When MgHg3S2Se2 (R-3m) (on the lattice of MgPb3S2Se2) is calculated with r2SCAN meta-GGA, the density of states within about 0.2 eV of the Fermi energy is 0.467 states/eV per atom. When Fe3TiZr2 (R-3m) is calculated with DFT (PBEsol), the density of states within about 0.2 eV of the Fermi energy is 0.900 states/eV per atom, the spin polarization near the Fermi level is -18.66 %, the Voigt–Reuss–Hill shear modulus is 57.19 GPa, the E_Hill is 153.2 GPa, the single-crystal elastic constant C11 is 275.7 GPa and the single-crystal elastic constant C12 is 114.7 GPa. We ran HSE06 hybrid DFT on Zr4PdLi (P4/mmm) and found that its density of states within about 0.2 eV of the Fermi energy is 0.415 states/eV per atom, its Voigt–Reuss–Hill shear modulus is 35.98 GPa, its E_Hill is 92.61 GPa, its single-crystal elastic constant C11 is 154.6 GPa, its single-crystal elastic constant C12 is 35.14 GPa and its single-crystal elastic constant C13 is 63.08 GPa. We ran r2SCAN meta-GGA on TiPdAl (P63/mmc) and found that its density of states within about 0.2 eV of the Fermi energy is 0.702 states/eV per atom, its free-carrier plasma energy averaged over all directions is 4.654 eV, its ω_p (basal plane) is 2.957 eV, its Drude plasma frequency for light polarized along c is 6.891 eV, its orientationally averaged ρλ figure of merit is 10.22 10⁻¹⁶ Ω m² and its in-plane ρλ product is 22.08 10⁻¹⁶ Ω m². We ran WC on ordered Sc2In0.5Al0.5 (P-6m2) and found that its density of states within about 0.2 eV of the Fermi energy is 1.385 states/eV per atom. We ran LDA (VWN) on HfSeTe (P3m1) and found that its density of states within about 0.2 eV of the Fermi energy is 0.205 states/eV per atom and its Fermi velocity averaged over the Fermi surface is 3.508 10⁵ m/s. When BaPt2Zn2 (I4/mmm) (at 3 GPa) is calculated with DFT-LDA, the density of states within about 0.2 eV of the Fermi energy is 0.372 states/eV per atom. We ran r2SCAN+D3(BJ) on AgAu2Sn2 (P-3m1) (on the lattice of Pd2AgSn2) (remark: doubtful) and found that its density of states within about 0.2 eV of the Fermi energy is 0.319 states/eV per atom. We ran DFT (PBEsol) on Mn3CoNi2 (Pmmm) (remark: not the ground state) and found that its density of states within about 0.2 eV of the Fermi energy is 1.332 states/eV per atom, its spin polarization near the Fermi level is 36.67 %, its Voigt–Reuss–Hill shear modulus is 141.0 GPa, its E_Hill is 352.2 GPa, its max. atomic spin moment m_s is 1.642 μ_B and its Voigt-Reuss-Hill Poisson ratio ν_VRH is 0.249. We ran BEEF-vdW on AsPRh3 (I2_12_12_1) (+1.6% biaxial strain in the (100) plane) and found that its density of states within about 0.2 eV of the Fermi energy is 0.533 states/eV per atom, its elastic strain energy is 6.309 meV/atom and its mean in-plane stress σ_∥ (positive = tensile) is 4.325 GPa. When Ge3Pb (R-3m) is calculated with HSEsol, the density of states within about 0.2 eV of the Fermi energy is 0.064 states/eV per atom. We ran vdW-DF3-opt2 on CuHfPt2 (I4/mmm) and found that its density of states within about 0.2 eV of the Fermi energy is 0.363 states/eV per atom and its Fermi velocity averaged over the Fermi surface is 5.818 10⁵ m/s.